First-principles data

compound; space group; method; V/N [Å³/atom]
Na3SeO4F; P-43m; HSE06; 14.2
CsKAu₂F₈; No. 44; r²SCAN; 17.6
ScAl2Si2; P-3m1; HSE06; 18.4
LuAt3; Cmcm; r²SCAN+D3(BJ); 42.2